Simulation summary

DFT-HSE06 predicts that a regular Si atom (as a self-trapping site) near the interface of HfO2/SiO2 on Si(001) (0.9 Å into the amorphous SiO2 from interface 3, the second interface of SiO2 with HfO2, at a site bonded to 4 O) (remark: one site in one model; shallow levels aren't counted) has an equilibrium charge state for any Fermi level position in the Si gap of 0.00 e.
DFT-HSE06 predicts that a Si dangling bond (backed by two N and one O) with added H near the interface of Si4O5N2 on Si(001) (4.1 Å into the amorphous Si4O5N2 from interface 1) (remark: one site in one model; shallow levels aren't counted; a lower structure may be missing) has an equilibrium charge state for any Fermi level position in the Si gap of 0.00 e.
HISS gives a Si dangling bond (backed by three O) with added Cl near the interface of SiO2 on Si(001) (3.1 Å into the amorphous SiO2 from interface 1) (remark: one site in one model; shallow levels aren't counted; a lower structure may be missing) an equilibrium charge state for any Fermi level position in the Si gap of 0.00 e.